{"formula": "NaCuMnSe2", "sg": "Cm", "xc": "HSEsol", "calculated largest gap near E_F [eV]": 1.669, "calculated HOMO-LUMO gap [eV]": 1.669, "highest spin moment of any atom [Bohr magnetons]": 4.376}